At the DFT-r2SCAN level, a (010) slab of BiNiO3 (space group P21/c) shows a surface energy of 0.93 J/m2.